DFT results

We ran SevenNet-0 (machine-learned potential) on Mg10GeBi (space group C2) (remark: without LO-TO splitting) and found that its highest-frequency Γ mode without LO–TO splitting is 223 cm⁻¹.
We ran PET-OMat-S (machine-learned potential) on Sn2CGe (space group P3m1) and found that its atomic volume is 22.7 Å³ per atom.
We ran RPBE+D3 on ordered MgS0.5Se0.5 (space group P-4m2) and found that its calculated direct band gap is 3.058 eV.
We ran PBE+D3(BJ) on Hf2ZrSe4Te2 (space group C2/m) (+2.4% biaxial strain in the (100) plane) and found that its elastic strain energy is 6.444 meV/atom and its average in-plane stress (tensile positive) is 1.627 GPa.